First-principles data

r2SCAN+D3(BJ) run on W2TiS2Se4 (P3m1), uniaxial strain ∥ [11-20]: -2.4% finished: density of states within about 0.2 eV of the Fermi energy = 0.227 states/eV per atom, E(ε) − E(0) = 6.875 meV atom⁻¹, uniaxial stress (tension positive) = -4.519 GPa
WC run on Sr2FeZnO6 (Fm-3m), at 9 GPa finished: density of states within about 0.2 eV of the Fermi energy = 0.427 states/eV per atom, spin polarization near EF = -79.51 %, maximum atom-resolved spin moment = 2.314 μB
SCAN+rVV10 run on Au5Al3 (Cmmm) finished: density of states within about 0.2 eV of the Fermi energy = 0.220 states/eV per atom
LDA run on Zr4AsSe5 (C2/m), +2.4% biaxial strain in the (001) plane, other dimensions held finished: density of states within about 0.2 eV of the Fermi energy = 0.445 states/eV per atom
r2SCAN run on La4SbP2Se (P2/m) finished: density of states within about 0.2 eV of the Fermi energy = 0.306 states/eV per atom
HISS run on SrBa3Au4 (P3m1), on the lattice of SrCa3Au4 finished: density of states within about 0.2 eV of the Fermi energy = 0.507 states/eV per atom
rMS-RPBEl run on W2Nb2C3 (C2/m) finished: density of states within about 0.2 eV of the Fermi energy = 0.365 states/eV per atom
HSE06 run on Mg4PdAg2 (R-3m) finished: density of states within about 0.2 eV of the Fermi energy = 0.315 states/eV per atom
r2SCAN run on NbW6Al (P4/mmm), +0.8% biaxial strain in the (001) plane finished: density of states within about 0.2 eV of the Fermi energy = 0.725 states/eV per atom, E(ε) − E(0) = 2.364 meV atom⁻¹, average in-plane stress (σxx + σyy)/2 (tensile > 0) = 2.968 GPa
BEEF-vdW run on chromium monosilicide (CrSi) (P2_13) finished: density of states within about 0.2 eV of the Fermi energy = 1.090 states/eV per atom
r2SCAN run on MnPtNi2 (P4/mmm) finished: density of states within about 0.2 eV of the Fermi energy = 0.481 states/eV per atom, spin polarization near EF = -24.71 %, Voigt–Reuss–Hill shear modulus = 97.71 GPa, modulus of elasticity (Hill average) = 251.1 GPa, elastic stiffness coefficient c11 = 275.3 GPa, elastic stiffness coefficient c12 = 155.3 GPa
r2SCAN run on In4C3 (R-3m), uniaxial strain ∥ [11-20]: +3% finished: density of states within about 0.2 eV of the Fermi energy = 0.026 states/eV per atom, E(ε) − E(0) = 7.122 meV atom⁻¹, uniaxial stress (tension positive) = 4.501 GPa